DFT results

compound	space group	system	functional	remark	result
amorphous Si3N4 surface with 4.3 NH2 nm⁻² and 4.3 NH nm⁻²	-	reaction Hhfac → hfac* + H* (by O-H scission, opening one of the surface's Si-N bonds; Hhfac = hexafluoroacetylacetone (enol)), 1.16 nm² cell	ωB97M-V//r2SCAN+rVV10	not checked against measurements; its edge-sharing tetrahedra may be unusually reactive; one patch of a glass that a learned potential made; the slab has a lower form	reaction energy (from the separated reactants to the adsorbed products) -0.90 eV
H2O on the (111) surface of platinum	-	-	rev-vdW-DF2	-	zero-point energy change on adsorption 0.07 eV; net Bader charge on the adsorbate 0.10 e; work function change on adsorption (one adsorbate per 1.29 nm²) -0.44 eV; highest harmonic wavenumber of the adsorbate 3655 cm-1
gaseous TiH3⁺	-	triplet, rearranged, cation of: titanium trihydride	ωB97X-D3(BJ)	-	shortest Ti-H distance 1.693 Å
alpha-quartz SiO2	P3221	Zn on Si's site, net spin 2 μB at charge +2 and 1 μB at charge +1	DFT-r2SCAN	it has rearranged away from the named sites; the same atoms are lower as another defect; the spin is unsure; one charge would lose its carrier to a band; such energies were too low in their lab check	vertical emission energy if radiative (electron capture at charge +2) 6.29 eV; vertical photoionization energy (hole release from charge +2) 0.31 eV
gas-phase release of a singly charged iodine cation from SnOI2⁺ to form SnOI	-	-	ωB97M-V//ωB97X-D3(BJ)	not checked against measurements	dissociation energy at 0 K 2.97 eV
sublimation of crystalline Al2(NiPr2)2H4 as intact molecules	-	molecular crystal, space group C2/c, 2 formula units per primitive cell	rev-vdW-DF2	this method missed its lab check on differences between like compounds; probably too high, as the crystal has no thermal expansion or disorder; a very soft mode may overstate the entropy and pressure	sublimation entropy at 298 K and 1 bar 218 J/(mol K)
a-InGaZnO (In:Ga:Zn = 2:1:1)	-	Zn atom (bonded to 4 O at 1.94 to 2.00 Å), defect-free, quenched sample 1	LAK on r2SCAN geometries	such values missed their lab check; a learned potential made the glass	quadrupole coupling C_Q of ⁶⁷Zn 17.4 MHz
amorphous In-Ga-Zn oxide (In:Ga:Zn = 1:1:2)	-	Zn atom (bonded to 4 O and 1 H; to 4 O without the defect; 2.03 Å from the defect) at an O vacancy holding one H (charge +1; as H on metal; the missing O was bonded to 2 Ga and 1 Zn; nearest metals Ga at 1.7 Å, Ga at 1.9 Å, Zn at 2.0 Å, In at 3.2 Å and Zn at 3.4 Å)	DFT-r2SCAN	such values missed their lab check; a learned potential made the glass	quadrupole coupling C_Q of ⁶⁷Zn 14.4 MHz; field-gradient asymmetry η 0.43
hydrogen-passivated Si(100)-2×1 surface with a single H on every dimer atom	-	surface Si atom (bonded to 2 Si, and to 2 F of the adsorbate; level with the adsorbate-free surface's top heavy atom) beside reacted SF6 (split into F4S (with no bond to the surface) and 2 × F (on Si)), coverage 0.85 per nm²	PBEsol ΔSCF on r2SCAN+rVV10 geometries	its lab check passed, but had no case like this; other products may be lower	core-level Si 2p3/2 binding energy (from the vacuum level of the adsorbate-free surface, calibrated to one measured line) 106.11 eV; core-level Si 2p3/2 binding-energy shift (relative to the substrate's own line) 2.12 eV
a-HfO2 (6.7 OH/nm²)	-	reaction O-H* + SiMe3(OMe) → O-SiMe3* + MeOH (SiMe3(OMe) = methoxytrimethylsilane), 1.19 nm² cell, gas at 10 Pa	transition-state theory on HSE06-D3(BJ)//r2SCAN+rVV10	r2SCAN+rVV10 missed its lab check on sticking probabilities; one patch of a glass that a learned potential made	Arrhenius activation energy of the reaction from the adsorbed state (250 °C) 1.11 eV; log10 of the rate constant of the reaction from the adsorbed state in s⁻¹ (250 °C) 1.0; log10 of the reverse rate constant in s⁻¹ (250 °C) 3.4; log10 of the reaction probability per collision (250 °C) -5.5
GaN(0001), with OH on three in four of the top Ga atoms and H2O on the rest, after adsorbing 1.9 HCl per nm²	-	1.05 nm² cell	r2SCAN+rVV10	a rebuilt layer, which a real surface needn't reach; the polar slab has an unscreened field; the starting surface has a lower form	mean Bader charge before the modification (lifted surface Ga bonded to 1 Cl of the added atoms) 1.74 e; mean Bader charge after the modification (lifted surface Ga bonded to 1 Cl of the added atoms) 1.96 e
a-In-Zn-O (cation ratio In:Zn = 1:5)	-	Zn atom (bonded to 3 O; to 4 O without the defect; 1.71 Å from the defect) at an O vacancy (charge 0; the missing O was bonded to 1 In and 3 Zn; nearest metals Zn at 1.6 Å, Zn at 1.7 Å, In at 2.2 Å, Zn at 2.6 Å and Zn at 3.1 Å)	DFT-r2SCAN	not checked against measurements; a learned potential made the glass; with the core hole its sign may differ	initial-state Zn 1s binding-energy shift (relative to its element's mean in the defect-free film) 0.52 eV; initial-state Zn 1s binding-energy shift (relative to the same atom without the defect) 0.79 eV
amorphous InGaZnO4	-	O atom (bonded to 2 In and 2 Zn; 3.59 Å from the defect) at an O vacancy holding two H (charge +2; as one H on metal and a hydroxyl; the missing O was bonded to 3 In; nearest metals In at 2.0 Å, In at 2.1 Å, In at 2.3 Å, Zn at 3.1 Å and In at 3.2 Å)	HSE06 on r2SCAN geometries	such values missed their lab check; a learned potential made the glass	quadrupole coupling C_Q of ¹⁷O 2.28 MHz
the transition state of the gas-phase reaction Mo(CO)5 + HOSiH2OSiH2OH → MoH(OSiH2OSiH2OH)(CO)5	-	singlet path; second reactant: a molecular model of a pair of neighbouring silanols; surface modeled: silica	ωB97X-D3(BJ)	-	H-O distance (breaking bond) 1.53 Å; H-O Mayer bond order (breaking bond) 0.18; Mo-H distance (forming bond) 1.72 Å; Mo-H Mayer bond order (forming bond) 0.48; Mo-O distance (forming bond) 2.20 Å; Mo-O Mayer bond order (forming bond) 0.44
gas-phase fragmentation of the CF3CO⁻ anion to CF3C⁻ and atomic oxygen	-	parent molecule: trifluoroacetyl radical	ωB97M-V//ωB97X-D3(BJ)	not checked against measurements	dissociation energy at 0 K 7.10 eV
reaction AlH(iPr-amd)* → AlH* + iPr-amd* on Cu(111)	-	iPr-amd: N,N'-diisopropylacetamidinate	r2SCAN+rVV10//rev-vdW-DF2	the same calculation in rev-vdW-DF2 missed its lab check; DFT didn't follow the whole path	activation barrier from the adsorbed reactant 1.58 eV
CH3CH2CH2CH2(a) → CH3CH2CH2CH(a) + H(a) step on the C49-TiSi2(021) slab terminated by Si (bulk cell with a < c < b)	-	-	rev-vdW-DF2	this method missed its lab check	activation barrier from the adsorbed reactant 0.94 eV
amorphous Y2O3	-	reaction Y-O + HF → Y-F + H-O of one molecule with one Y-O bond, at one 2.32 Å bond picked for a low transition state, with the attacked Y bonded to 6 O, and the leaving O to 3 Y at angles of 96° and 131° to the bond	r2SCAN+rVV10	a learned potential made the glass; other bonds change too; the molecule falls apart with no barrier	zero-point correction to the reaction energy (from the free gas and the empty glass) 0.11 eV
substrate-free ZrO2 film with a thickness of 6 cation layers, cut parallel to the (001) plane of the polar Pca21 crystal	-	polar axis c, with 1 × (F⁻ added on the positive face and H⁺ added on the negative face) per 27 Å² cell	r2SCAN+rVV10	the same calculation in HSE06 missed its lab check; sensitive to the arrangement of H; the k-mesh can miss a band edge	ionisation energy (from the bulk band edge, polarization's positive face) 6.59 eV; ionisation energy (from the bulk band edge, polarization's negative face) 6.82 eV
hydroxyl-covered α-Al2O3(0001) surface bearing 15.3 bridging OH groups nm⁻²	-	reaction O-H* + HfI4 → O-HfI3* + HI (first ligand exchange), 1.37 nm² cell	RPBE//r2SCAN+rVV10	r2SCAN+rVV10 missed its lab check on barriers; a lower path may exist; a more strongly bound state lies off this path	activation barrier (from the adsorbed state) 1.03 eV
bare (010) surface of NiSi (space group Pnma, b < a and b < c)	-	Cl atom (in Cl2Sn; bonded to Sn, and to Ni of the surface) of reacted SnCl4 (split into Cl2Sn (on Ni and Si) and 2 × Cl (on Si)), coverage 0.89 per nm²	PBEsol ΔSCF on r2SCAN+rVV10 geometries	not checked against measurements; the thin slab distorts; the surface is metastable, as it has a lower form; other products may be lower	core-level Cl 2p3/2 binding-energy shift (relative to Cl bonded to Sn in gaseous SnCl4, after adding the adsorbate-free surface's work function) -3.41 eV
a-InGaZnO (In:Ga:Zn = 1:3:6)	-	O atom (neighbours Zn at 2.01 Å (which has 4 O), Zn at 2.08 Å (5 O), Zn at 2.11 Å (4 O), In at 2.23 Å (6 O)), defect-free, quenched sample 2, 1 eV broadening, energy scale calibrated to ZnO's measured peak	r2SCAN with half a core hole	such values missed their lab check; a learned potential made the glass	onset of the O K-edge absorption (where the cross-section reaches 0.25 Mb) 531.27 eV; centroid of the O K-edge absorption (over 528 to 548 eV) 538.74 eV; peak energy of the O K-edge absorption (1st of 2 peaks) 533.9 eV; peak energy of the O K-edge absorption (2nd of 2 peaks) 542.4 eV
gaseous TaI2	-	name: tantalum diiodide	B2GP-PLYP-D3(BJ)//ωB97X-D3(BJ)	not checked against measurements; a ground state's spin is unsure; probably a little low, as the bonds to iodine come out too short	vertical electron affinity 1.76 eV; anion vertical detachment energy 1.85 eV
gas-phase reaction Si(NMe2)3(NiPr2) → Si(NHiPr)(NMe2)3 + propene	-	-	PBE0-D3(BJ)	-	magnitude of the transition state's imaginary frequency 855 cm-1; C-H distance in the transition state (breaking bond) 1.729 Å; N-C distance in the transition state (breaking bond) 1.585 Å; N-H distance in the transition state (forming bond) 1.129 Å